Simulation summary

Task: estimate the PBEsol on r2SCAN geometries result for one impact of a neutral 25 eV Ar atom on initially bare Si(100), with buckled dimers (p(2×2)), after adding 10.2 Cl per nm² (incident along the normal, on a line that passes 1.55 Å from Cl 0.7 Å below the top and 1.81 Å from Cl 1.9 Å below the top, slab at 0 K) (remark: not checked against measurements; one trajectory, not a mean).
Answer: E(relaxed slab) + E(departed species at rest) − E(initial slab) − E(free projectile) 1.86 eV

Q: What does PBEsol on r2SCAN geometries give for one impact of a neutral 15 eV Ar atom on fluorinated monoclinic HfO2(-111), with 18.3 F per nm² (incident along the normal, on a line that passes 1.14 Å from F 1.0 Å above the top and 1.30 Å from Hf 0.5 Å below the top, slab at 0 K) (remark: not checked against measurements; one trajectory, not a mean; too near zero to tell its sign)?
A: The E(relaxed slab) + E(departed species at rest) − E(initial slab) − E(free projectile) is 0.00 eV.